orthorhombic GaPd₂Y (Pnma), structure relaxed with r2SCAN, axes chosen so that a > b > c
functional: HSE06
average Fermi velocity: 4.92 ×10⁵ m/s

orthorhombic InPdCa (Pnma), r2SCAN-relaxed structure, b < a < c
functional: LAK
average Fermi velocity: 6.49 ×10⁵ m/s

1T'-TaTe₂ (C2/m), r2SCAN-optimized geometry with lattice parameters b < c < a
functional: HSE06
remark: without dispersion, so weakly bound layers or chains may lie too far apart
average Fermi velocity: 4.59 ×10⁵ m/s

LaPdHg (P-62m), r2SCAN structure
functional: r2SCAN
average Fermi velocity: 4.24 ×10⁵ m/s